gas-phase reaction CoCp(chd) + H2 → CoH(chd) + CpH, chd: 1,3-cyclohexadiene
functional: transition-state theory on PBE0-D3(BJ)
remark: not checked against measurements; the products need a change of spin; oxidative addition wasn't searched
log10 of the rate per molecule in s⁻¹ under 100 Pa of the co-reactant (200 °C): -17.5
log10 of the rate per molecule in s⁻¹ under 100 Pa of the co-reactant (300 °C): -13.7
log10 of the rate per molecule in s⁻¹ under 100 Pa of the co-reactant (400 °C): -11.1

gas-phase reaction La(NEtMe)3 + NH3 → La(NH2)(NEtMe)2 + HNEtMe
functional: transition-state theory on PBE0-D3(BJ)
remark: not checked against measurements; the saddle lies below the separated products; the reactants first form a complex; the barrier from the reactants' complex may be much higher
log10 of the rate per molecule in s⁻¹ under 100 Pa of the co-reactant (300 °C): 6.3
log10 of the rate per molecule in s⁻¹ under 100 Pa of the co-reactant (400 °C): 5.7

gas-phase reaction AlMeCl2 + H2O → AlCl2(OH) + CH4
functional: transition-state theory on PBE0-D3(BJ)
remark: not checked against measurements; the reactants first form a complex; the barrier from the reactants' complex may be much higher
log10 of the rate per molecule in s⁻¹ under 100 Pa of the co-reactant (200 °C): 4.3
log10 of the rate per molecule in s⁻¹ under 100 Pa of the co-reactant (300 °C): 4.0
log10 of the rate per molecule in s⁻¹ under 100 Pa of the co-reactant (400 °C): 3.8

the gas-phase reaction Si2Cl6 + HF → Si(SiCl3)FCl2 + HCl
functional: transition-state theory on r2SCAN-D4//PBE0-D3(BJ)
remark: not checked against measurements; the barrier from the reactants' complex may be much higher
log10 of the rate per molecule in s⁻¹ under 100 Pa of the co-reactant (200 °C): -6.2
log10 of the rate per molecule in s⁻¹ under 100 Pa of the co-reactant (300 °C): -4.6
log10 of the rate per molecule in s⁻¹ under 100 Pa of the co-reactant (400 °C): -3.4